{"compound": "α-cristobalite SiO2(101) with 4.9 single silanols per nm²", "system": "band of the Si-O stretch of OH bonded to Si (2 modes per cell) at the reacting site after the step Hf-O-H* + SiH(NMe2)3 → Hf-O-SiH(NMe2)2* + HNMe2 (earlier: HfCl4 binds at O-H and loses Cl as HCl, then H2O replaces the grafted group's Cl with OH, releasing HCl (three times)), 1.6 nm² cell", "method": "DFT-PBEsol", "remark": "not checked against measurements; the product may have lower forms; rough, from few k-points", "IR intensity per cell summed over both in-plane directions [km/mol]": 200}